Simulation summary

crystal, symmetry, theory, remark, CBM effective mass [m0]
Pb₄Hg₂Se₄TeS, Cm, HSE12, -, 0.25
AuAsS2, Pm, r²SCAN+D4, -, 0.30
Sr2PtO4, Cmmm, rMS-RPBEl, doubtful, 2.50
Cd₄PbS₃Te₂, R3m, TASK, -, 0.27